| formula | symmetry | system | theory | result |
|---|---|---|---|---|
| NaBiH6 | R-3 | Sn(Bi) center, 1 out of 4 | DFT (PBE) | substitution energy -0.56 eV |
| C49 TiSi2(001) surface | - | 3.5 Å thick layer | PET-MAD-S 1.6 (machine-learned potential) | surface energy σ 1.76 J/m^2 |